Calculated properties

monoclinic Co2Ni2GeSi3 [Pm]
functional: PBE
density of states within about 0.4 eV of the Fermi level: 0.358 states/eV per atom

trigonal ZrTe2 [P-3m1], iodine replacing tellurium, -0.75% biaxial strain in the (0001) plane, 1/18 doping
functional: PBE+D3(BJ)
density of states within about 0.4 eV of the Fermi level: 0.375 states/eV per atom

orthorhombic ThWB4 [Cmmm], yttrium replacing thorium, 1/4 substitution
functional: PBEsol
density of states within about 0.4 eV of the Fermi level: 0.282 states/eV per atom

ZrTiSe2Te2, free-standing 2D crystal
functional: PBE
density of states within about 0.4 eV of the Fermi level: 0.334 states/eV per atom

InGaTe2 [P4/mmm], Pb substituting for In, 25% Pb
functional: PBE
density of states within about 0.4 eV of the Fermi level: 0.446 states/eV per atom

hexagonal SrCuP [P6_3/mmc]
functional: RPBE
density of states within about 0.4 eV of the Fermi level: 0.141 states/eV per atom

monoclinic LiNiP2O7 [C2], neutral missing oxygen atom (site 3 of 4), 33 atoms per supercell
functional: r²SCAN
density of states within about 0.4 eV of the Fermi level: 0.147 states/eV per atom
spin polarisation near the Fermi level: -34.51 %
net spin moment of the cell: 5.001 μB
largest spin moment on one atom: 1.610 μB

tetragonal HfZrN2 [P4/mmm], hydrogen replacing nitrogen (next to 2 Hf and 4 Zr), 1/16 substitution
functional: WC
density of states within about 0.4 eV of the Fermi level: 0.300 states/eV per atom

tetragonal Ti2CN [I4_1/amd], phosphorus replacing nitrogen, 1/8 substitution
functional: LAK
density of states within about 0.4 eV of the Fermi level: 0.292 states/eV per atom

monoclinic Pt4GeSi3 [Pm], arsenic replacing silicon (site 1 of 3), 8.33% As doping
functional: PBE
density of states within about 0.4 eV of the Fermi level: 0.288 states/eV per atom

cubic Laves phase HfMo2, neutral carbon at an interstitial site, 24 atoms per supercell
functional: r²SCAN
density of states within about 0.4 eV of the Fermi level: 0.551 states/eV per atom

orthorhombic Co3Pt2Cu3Al8 [Pmm2]
functional: LDA (VWN)
density of states within about 0.4 eV of the Fermi level: 0.413 states/eV per atom
spin polarisation near the Fermi level: 0.34 %
largest spin moment on one atom: 0.307 μB